Simulation summary

[r2SCAN meta-GGA] face-centered cubic elemental rhodium: average DOS within approximately ±0.2 eV of the Fermi level = 1.263 states/eV per atom, ⟨v_F⟩ = 6.306 10⁵ m/s
[DFT (PBEsol)] VTiS2Se2 (space group P2/m, No. 10): net spin moment = 0.00 μB per atom
[PBE+D3(BJ)] Ga2TeSe (space group P3m1), -1.6% uniaxial strain along [11-20]: unit-cell edge length c = 32.53 angstrom, calculated density = 5.330 g/cc, mean nearest-neighbour distance = 2.511 angstrom, shortest Ga–X distance (X in the first shell) = 2.437 angstrom, longest Ga bond length in the first coordination shell = 2.641 angstrom, mean ε_trans = 0.362 %
[PET-OMat-S (machine-learned potential)] Ni4PdCo2 (space group R-3m, No. 166): C44 = 78.87 GPa, ν_VRH = 0.281, polycrystalline P-wave velocity = 5.611 km s⁻¹, polycrystalline shear wave velocity = 3.098 km s⁻¹, Debye characteristic temperature from elastic data = 454.4 K
[r²SCAN+rVV10+SOC] In2Sc2YN5 (space group Imm2, No. 44) (remark: doubtful): orientationally averaged effective hole mass (harmonic average) = 0.433 m0
[PET-OMat-S (machine-learned potential)] Ga3Ag3Ca2 (space group Pm, No. 6) (remark: without LO-TO splitting): maximum zone-center phonon frequency (no LO-TO splitting) = 190 cm⁻¹
[DFT-LDA] ordered W0.75Mo0.25O3 (space group I4mm, No. 107) (remark: doubtful): orientationally averaged effective hole mass (harmonic average) = 1.638 m0
[DFT (PBE)] Sn3GeSi2N8 (space group Pm): atomic volume = 13.8 Å^3/atom
[GW (G₀W₀@PBE)] ordered Ga0.75Al0.25P0.75Sb0.25 (space group Pmm2, No. 25): calculated band gap = 1.37 eV
[DFT (PBE)] ZrSSe, two-dimensional crystal, at the lattice parameters of SnSSe: orientationally averaged effective hole mass (harmonic average) = 0.216 m0
[PBE+U] VBiLiO4 (space group Imma, No. 74): formation energy per atom = -2.07 eV/atom
[MACE-MPA-0 (machine-learned potential)] PtNiCo4Ru2 (space group P2/m, No. 10), +3% (010) biaxial strain: atomic volume = 13.1 Å^3/atom
[DFT (PBEsol)] SnPt6Si2 (space group P-62m, No. 189): formation energy per atom = -0.49 eV/atom
[MACE-MPA-0 (machine-learned potential)] Pd3Ru3GeSi2 (space group P-6): compression modulus = 186 GPa
[PET-MAD-S 1.6 (machine-learned potential)] RhRu (space group C2/m, No. 12), -0.8% (100) biaxial strain: strain energy = 3.414 meV per atom, half-trace of the in-plane stress tensor (compression negative) = -5.050 GPa
[DFT (PBE)] ordered GeS0.25Se0.75 (space group Pmmm, No. 47) (remark: doubtful: it includes the strain energy of another functional's geometry): formation energy per atom = -0.20 eV/atom